Simulation summary

Task: estimate the DFT-r2SCAN result for Ba10Th5Ta8W2N30 (I4/m, #87).
Answer: compression modulus 138 GPa

Task: estimate the r2SCAN+U result for NaLaCo2O5 (P2_1/m, #11).
Answer: V/N 11.2 Å3/atom

Task: estimate the r2SCAN+rVV10 result for Ca4PbS5 (I4/m, #87).
Answer: density 3.71 g/cm³, energy above the lowest-energy combination of other phases 14 meV atom⁻¹ and E_coh 4.84 eV/atom

Q: What does DFT-r2SCAN give for Ti7C5As4 (R-3m, #166)?
A: The density is 5.07 g/cm³, the E_coh is 5.97 eV/atom and the total DOS at the Fermi energy is 0.184 per eV per atom.

Task: estimate the DFT-r2SCAN result for CaRuGe (P4/nmm, #129).
Answer: V/N 20.6 Å3/atom

Task: estimate the DFT-HSE06 result for AgSc15O16(SeO3)8 (P1, #1).
Answer: theoretical band gap including spin-orbit coupling 2.57 eV

Task: estimate the DFT-r2SCAN result for PtZn3 (I4/mmm, #139).
Answer: compression modulus 149 GPa

When Ca3WO6 (P21/c) is measured, the formation enthalpy is -2933 kJ/mol (298 K).
Task: estimate the DFT-r2SCAN result for Ca3WO6 (Ia-3).
Answer: formation energy -3.01 eV/atom

Task: estimate the DFT-r2SCAN result for a (113) slab of Ti2Al5Ge (P-4m2, #115).
Answer: specific surface energy 1.64 J m⁻²

Q: What does r2SCAN+rVV10 give for Rb2K4Mg3Si3Te6Se6 (Cmm2, #35)?
A: The shear modulus G is 13 GPa and the elastic modulus is 33 GPa.

Q: What does DFT-r2SCAN give for Ga7RuSi8O28 (P1, #1)?
A: The formation energy is -2.45 eV/atom.

Q: What does the study of doping limits (r2SCAN, against HSE06's band edges) give for Zn2TaN3 (Cmc21)?
A: The p-type doping limit above the VBM is 1.26 eV, the depth of the n-type pinning level below the bottom of the conduction band is 0.30 eV and the lower of the n-type and p-type doping limits is 0.30 eV.